Simulation summary

Crystal & Space group & System & Theory & Energy of formation [eV] \\
\hline
hexagonal Mo$_{3}$Hf$_{2}$Si & #194 & V$_\text{Mo}^{0}$ defect, 36-atom cell, from the pure elements & r²SCAN+D3(BJ) & 2.97 \\